Simulation summary

At the r2SCAN+D3(BJ)-ATM level, a Bi substitutional on Lu (Bi(Lu)) in scheelite-type LuVO₄ (1 of 8 replaced) shows a substitution energy of 6.88 eV. At the optB88-vdW level, a Rh substitutional on Zn (RhZn) in chalcopyrite ZnSnAs₂ (1 of 8 replaced) (remark: doubtful: it includes the strain energy of another functional's geometry) shows a substitution energy of 0.82 eV.